Simulation summary

According to PBEsol, SrPtGa (P-6m2) has a density of states within about 0.4 eV of the Fermi level of 0.612 states/eV per atom. According to N12, a scandium atom occupying a zirconium lattice site in ZrNi2P2 (I4/mmm) (1 out of 5) has a density of states within about 0.4 eV of the Fermi level of 0.332 states/eV per atom. At the PBEsol level, neutral antisite germanium on the indium sublattice in Sr5InGe2 (Fmmm) (periodic cell with 32 atoms) shows a density of states within about 0.4 eV of the Fermi level of 0.723 states/eV per atom. According to HSE06+D3(BJ), TaNb2WS8 (Imm2) has a density of states within about 0.4 eV of the Fermi level of 0.432 states/eV per atom. According to PBEsol, a neutral hafnium-site vacancy in HfAlC2 (P4/mmm) (periodic cell with 32 atoms) has a density of states within about 0.4 eV of the Fermi level of 0.520 states/eV per atom. According to r2SCAN, Ag5Cu4 (R3) has a density of states within about 0.4 eV of the Fermi level of 0.272 states/eV per atom. According to HSE06, a selenium atom occupying a nitrogen lattice site in Hf4ZnN2S (P-6m2) (1 out of 8) has a density of states within about 0.4 eV of the Fermi level of 0.271 states/eV per atom. At the r2SCAN level, a cobalt atom occupying a nickel lattice site in Fe7Ni (P4/mmm) (1 out of 4) shows a density of states within about 0.4 eV of the Fermi level of 0.844 states/eV per atom, a spin polarisation near the Fermi level of -65.92 %, a net spin moment of the cell of 77.03 μB and a largest spin moment on one atom of 2.653 μB. At the MS-PBEl level, a neutral In-on-Ir antisite in Ir2Ni4In2C (P4/mmm) (36-atom cell) (remark: doubtful: the average over energy may be far from the value at the Fermi level itself, and can even change the other way) shows a density of states within about 0.4 eV of the Fermi level of 0.468 states/eV per atom. According to optB88-vdW, a neutral phosphorus-site vacancy (next to 4 Ga) in Ga7AlN6P2 (P3m1) (periodic cell with 48 atoms) has a density of states within about 0.4 eV of the Fermi level of 0.088 states/eV per atom. At the PBEsol level, a neutral strontium-site vacancy in SrTiPt2Al (I-4m2) (periodic cell with 25 atoms) shows a density of states within about 0.4 eV of the Fermi level of 0.904 states/eV per atom. At the r2SCAN+SOC level, B substituting for C (next to 3 Mo and 3 Zr) in Zr2TiMoC4 (R3m) (1 in 16) shows a density of states within about 0.4 eV of the Fermi level of 0.249 states/eV per atom. At the AM05 level, a gold atom occupying a nickel lattice site in Pd3NiGa4 (R3) (1 out of 4) shows a density of states within about 0.4 eV of the Fermi level of 0.267 states/eV per atom. According to HISS, Sr2HfPt4Ge3 (C222) has a density of states within about 0.4 eV of the Fermi level of 0.370 states/eV per atom. At the WC level, TiNiCo2Al10 (I4/mmm) shows a density of states within about 0.4 eV of the Fermi level of 0.424 states/eV per atom. At the HSE06 level, an iridium atom occupying a platinum lattice site (site 1 of 7) in Pt11Al5 (P2/m) (1 out of 22) shows a density of states within about 0.4 eV of the Fermi level of 0.293 states/eV per atom.